Computed values

ordered Na0.5K0.5H (space group R3m); PBEsol; softest optical mode frequency at q = 0 (negative if unstable): 66.79 cm^-1; direction-averaged optical dielectric constant: 3.088; n_avg (long-wavelength limit, mean over directions): 1.757; birefringence (ne − no): -0.018
AlCu2 (space group Cmc2_1); r2SCAN; softest optical mode frequency at q = 0 (negative if unstable): 79.43 cm^-1
marcasite-type IrN2; HSE06; softest optical mode frequency at q = 0 (negative if unstable): 178.0 cm^-1
ordered K3AgI0.5Br1.5 (space group C2); HISS; softest optical mode frequency at q = 0 (negative if unstable): 29.51 cm^-1
O6PbV2 (space group C2/m); PBEsol; softest optical mode frequency at q = 0 (negative if unstable): 60.24 cm^-1
zinc-blende OZn, -1.2% uniaxial deformation along [001]; PBEsol0; softest optical mode frequency at q = 0 (negative if unstable): 403.0 cm^-1
Ba3Bi2FeO9 (space group P-3m1); PET-OMat-S (machine-learned potential); softest optical mode frequency at q = 0 (negative if unstable): 56.01 cm^-1
In2NP (space group P3m1); BEEF-vdW; softest optical mode frequency at q = 0 (negative if unstable): 33.75 cm^-1
AgBr6Fr2Lu (space group Fm-3m), -0.75% uniaxial deformation along [110]; r2SCAN; softest optical mode frequency at q = 0 (negative if unstable): 25.07 cm^-1; direction-averaged optical dielectric constant: 3.441; n_avg (long-wavelength limit, mean over directions): 1.855
AgCu4Hf (space group F-43m); HSE06; softest optical mode frequency at q = 0 (negative if unstable): 106.5 cm^-1
YMn2In (space group R3m); r2SCAN (remark: doubtful: it relaxed to a cell whose proportions differ from the given one's by over 8%); softest optical mode frequency at q = 0 (negative if unstable): 72.18 cm^-1
LiInSSe (space group I212121), +3% uniaxial strain along [100]; PBEsol; softest optical mode frequency at q = 0 (negative if unstable): 71.43 cm^-1; direction-averaged optical dielectric constant: 5.595; n_avg (long-wavelength limit, mean over directions): 2.365
ordered Si0.5Ge0.125Sn0.375 (space group Cmm2), biaxial ε∥ = +4.5%, (001) plane; LDA; softest optical mode frequency at q = 0 (negative if unstable): 64.77 cm^-1
GaLaSi2 (space group P-3m1), cell parameters taken from LaAlSi2; PBEsol; softest optical mode frequency at q = 0 (negative if unstable): 58.86 cm^-1
α-OPb (space group P4/nmm), biaxial ε∥ = -1.5%, (110) plane; LDA; softest optical mode frequency at q = 0 (negative if unstable): 86.81 cm^-1
Cu2HgBr2I2 (space group P1); GFN1-xTB (tight binding); softest optical mode frequency at q = 0 (negative if unstable): 49.43 cm^-1